First-principles data

free-standing (110) slab of tetragonal (P42/nmc) Hf$_{0.5}$Zr$_{0.5}$O$_2$ with 6 cation layers, indexed with a = 3.6 Å, b = 3.6 Å, c = 5.2 Å, alternating Hf/Zr layers, coverage of 2 NH$_3$ per 26 Å² surface cell on each side | one-shot HSE06 on r²SCAN+rVV10 orbitals and geometries (remark: this method missed its lab check; it may have no barrier to the lower form; sensitive to the arrangement of H; only metastable; the k-mesh can miss a band edge) | mean bulk-based ionization potential (IP) of the top and bottom surfaces 6.28 eV
a free-standing (100) film of 4 cation layers cut from polar orthorhombic (Pca21) ZrO2, polar axis c, in-plane lattice relaxed, with areas as cut, bare | r²SCAN+rVV10 (remark: the same calculation in HSE06 missed its lab check; the k-mesh can miss a band edge) | bulk-referenced IP of the surface with the higher vacuum energy 8.27 eV | E$_{vac}$ − E$_{VBM}$(bulk) on the side with the lower vacuum level 7.89 eV
m-HfO$_2$ (100) slab in vacuum (P21/c, 6 cation layers), 2 × (O → 2 F) per face per cell, cell area 27 Å² | one-shot HSE06 on r²SCAN+rVV10 orbitals and geometries (remark: this method missed its lab check; the k-mesh can miss a band edge) | mean bulk-based ionization potential (IP) of the top and bottom surfaces 8.29 eV